First-principles data

Formula & Case & Method & Electron affinity (EA) [eV] \\
\hline
γ-cuprous chloride(1 1 0) & 9.4 Å thick layer & PBEsol & 4.19 \\